Calculated properties

formula  symmetry  method  mean net atomic charge of Zr from Bader analysis [e]  mean net atomic charge of Ti from Bader analysis [e]  mean net atomic charge of Pd from Bader analysis [e]
tetragonal Pd9Ti2Zr  P4/mmm, tetragonal  DFT-r2SCAN  1.81  1.57  -0.55